{"compound": "Pd2SrSi2", "space_group": "I4/mmm", "method": "DFT-LDA", "density of electronic states g(E) within roughly 0.2 eV on either side of the Fermi level [states/eV per atom]": 0.570}
{"compound": "Lu2NS", "space_group": "R3m", "method": "r2SCAN+SOC", "density of electronic states g(E) within roughly 0.2 eV on either side of the Fermi level [states/eV per atom]": 0.386, "mean Fermi speed [10⁵ m/s]": 4.275}
{"compound": "Hf2ZrVN4", "space_group": "P-6m2", "method": "r2SCAN+D3(BJ)-ATM+SOC", "density of electronic states g(E) within roughly 0.2 eV on either side of the Fermi level [states/eV per atom]": 0.520}
{"compound": "Ti2TaNi", "space_group": "P4/mmm", "system": "on the lattice of Ti2MoNi", "method": "rVV10", "density of electronic states g(E) within roughly 0.2 eV on either side of the Fermi level [states/eV per atom]": 1.197, "mean Fermi speed [10⁵ m/s]": 3.245}